First-principles data

According to GGA-PBEsol, HfO2:(Al,V) in the polar Pca2₁ phase, on 3.12% and 3.12% of cation sites respectively (stress-free, single Hf30AlVO64 special quasirandom structure, collective polarization reversal through the nonpolar tetragonal intermediate) (remark: the same calculation in r2SCAN+rVV10 missed its lab check; the tetragonal structure is distorted; real films switch at far lower fields) has an Ec (intrinsic, max. path slope, forward) of 13.0 MV/cm and an ideal coercive field from the steepest point of the switching energy profile, backward of 14.2 MV/cm. According to HSE, the oxygen vacancy with 2 added hydrogen atoms near the interface of Al2O3 on As-terminated In0.5Ga0.5As(001) (1.0 Å inside the amorphous Al2O3 layer from interface 1, the top As-terminated (001) In0.5Ga0.5As face) (remark: one site in one model; shallow levels aren't counted; includes a wider rearrangement of the stack) has a q (E_VBM ≤ EF ≤ E_CBM, In0.5Ga0.5As) of 0.00 e. According to ωB97M-V//ωB97X-D3(BJ), the gas-phase abstraction W((CH3)3CN)2(N(CH3)2)2 + H → W(CH3C(CH2)(CH3)N)((CH3)3CN)(N(CH3)2)2 + H2 (remark: this method missed its lab check on transition metals' reaction enthalpies) has an enthalpy change of the reaction at 298 K of -0.7 kJ mol⁻¹, a ΔGr at 1 bar and 100 °C of -13.1 kJ mol⁻¹, a ΔGr at 1 bar and 200 °C of -16.8 kJ mol⁻¹, a ΔGr at 1 bar and 300 °C of -20.6 kJ mol⁻¹ and a ΔGr at 1 bar and 400 °C of -24.5 kJ mol⁻¹. According to GGA-PBEsol, anatase TiO2 with 1 In for Ti and 1 Ta for Ti in 16 formula units (lowest arrangement found, stress-free) (remark: the same calculation in r2SCAN+rVV10 missed its lab check; the rutile cell can't hold a distortion that may lower it; these methods wrongly put other TiO2 phases below rutile) has a total-energy difference (this phase minus rutile) of -40.9 meV per formula unit. At the r2SCAN+rVV10 level, an In adatom on W(110) shows a d(ad–W), shortest, most stable site of 2.79 Å, a perpendicular height over the clean surface's highest atom, in the most favorable site of 2.25 Å, a net atomic charge from Bader analysis at the most stable site of 0.11 e and an abs(ms) of the adatom from Hirshfeld partitioning, lowest-energy adsorption site of 0.00 μB. According to rev-vdW-DF2, scandium incorporated at one Si lattice site 0.4 Å beneath the TaSi2(10-12) surface (Si-terminated) (remark: this method missed its lab check on pure metals) has a Sc_Si defect formation energy with chemical potentials from solid Sc and solid Si of 0.03 eV and a ΔE_seg (this site minus the equivalent site at 4.2 Å depth) of -1.23 eV. At the r²SCAN level, the antipolar Pbca polymorph of Hf0.5Zr0.5O2 containing 3.12% scandium in its cation sublattice and 1.56% fluorine in its anion sublattice (zero stress, one Zr16Hf15ScO63F special quasirandom structure (SQS)) (remark: not checked against measurements) shows a smallest of the three pseudocubic lattice parameters of 5.026 Å, an intermediate pseudo-cubic cell parameter of 5.083 Å and a longest pseudocubic lattice parameter of 5.248 Å. According to HSE, a Co_In center in bixbyite In2O3 (S6-symmetric In site, q = +1, 1 unpaired electron(s)) has a Co-O bond length (6 nearest O atoms) of 1.94 Å and a Co–O bond-stretching force constant (6 nearest O neighbours) of 3.6 eV/Å². According to LAK on r2SCAN geometries, SiGe:V (F-43m, [V] = 1.5×10²¹ cm⁻³, 6.25% of the Ge sublattice) (atomically ordered alloy, neutral dopants on a regular lattice, r2SCAN cell of the dopant-free crystal, SOC off) (remark: not checked against measurements) has an energy separation of the L valley from the lowest conduction band minimum in the undoped crystal of 0.450 eV. According to ωB97M-V//ωB97X-D3(BJ), the gas-phase abstraction Rh(EtCp)(CO)2 + H → Rh(cyclo[C(CH2CH2)CHCHCHCH])(CO)2 + H2 (remark: this method missed its lab check on activation energies) has an activation enthalpy at 298 K relative to the separated reactants on the doublet surface of 40.5 kJ mol⁻¹. According to HSE06-D3(BJ)//r2SCAN+rVV10, the reaction O-H* + O-Al(OMe)2* → (O)2Al(OMe)* + MeOH (later ligand exchange; following O-H* + Al(OMe)3 → O-Al(OMe)2* + MeOH; the grafted Al is bonded to one O and two OH of the surface) on hydroxylated α-Al2O3(0001), with 15.3 bridging OH per nm² (simulation cell of area 1.37 nm²) has a slab LUMO energy relative to vacuum after the reaction step (any gaseous product removed) of -0.88 eV. At the r2SCAN+rVV10 level, dicobalt hexacarbonyl tert-butylacetylene adsorbed on bare β-Ga2O3(010) (associative (non-dissociative) adsorption at 0.73 nm⁻²) (remark: not checked against measurements; the surface is metastable, as it has a lower form) shows an electronic adsorption energy ΔE_ads, exothermic negative of -2.28 eV. At the r²SCAN level, an O atom (bonded to 2 In and 1 Zn; 3.71 Å from the defect) at interstitial H (charge +1; as a hydroxyl; nearest metals Zn at 2.4 Å, Zn at 2.4 Å, In at 2.6 Å, Ga at 2.7 Å and In at 2.9 Å) in amorphous In-Ga-Zn-O (In:Ga:Zn = 5:1:6) (remark: such values missed their lab check; a learned potential made the glass) shows a NQCC C_Q for ¹⁷O of 3.64 MHz and an electric field gradient asymmetry parameter of 0.72. At the optB88-vdW//rev-vdW-DF2 level, HiPr-amd adsorbed on Ni/Si-terminated NiSi(010) (axes b < a < c) (HiPr-amd: N,N'-diisopropylacetamidine) (remark: the same calculation in rev-vdW-DF2 missed its lab check on binding energies) shows a free energy of adsorption with harmonic vibrational contributions at 200 °C and 10 Pa of -0.79 eV, a free energy of adsorption with harmonic vibrational contributions at 300 °C and 10 Pa of -0.45 eV and a free energy of adsorption with harmonic vibrational contributions at 400 °C and 10 Pa of -0.11 eV. At the HSE06-D3(BJ)//r2SCAN+rVV10 level, the reaction SiH3* → SiH2* + H* (decomposition of an adsorbed fragment; the group's H moves to a surface Si atom that is three or more bonds from its site) at the two atoms of one dimer (Si-SiH3 and Si-H) on otherwise clean Si(001)-2×1, with one C atom in the nearest like top site that isn't bonded to the site (2.36 nm² cell) (remark: r2SCAN+rVV10 missed its lab check on barriers; a bare dimer is flat rather than buckled in some state; a lower path may exist; a spin crossing wasn't calculated; a structure isn't fully relaxed; its electronic state is in doubt) shows a forward activation energy of 1.02 eV and a ΔE‡_rev of 0.41 eV. At the HSE06 on r2SCAN geometries level, the O atom (of those within 4 Å) whose 1s level changes most at an O vacancy (charge 0) in amorphous In-Ga oxide (In:Ga = 2:1) (remark: such values missed their lab check; a learned potential made the glass; some sites may ionize in a larger cell; some sites aren't minima in HSE06; some sites include a lasting rearrangement of the glass) shows a mean absolute nuclear quadrupole coupling constant C_Q of oxygen-17 across the 8 sites bonded to 3 indium and 1 gallium neighbours of 2.76 MHz, a size of the quadrupole coupling C_Q of ¹⁷O, mean over the 3 sites where it's bonded to 4 In of 3.42 MHz and a mean absolute nuclear quadrupole coupling constant C_Q of oxygen-17 across the 5 sites bonded to 1 indium and 2 gallium neighbours of 4.42 MHz.